Calculated properties

CuNaCl2 [Amm2, no. 38] / PBEsol / calculated band gap: 0.68 eV
YSc7N8 [Cmmm, no. 65] / LDA / calculated band gap: 0.00 eV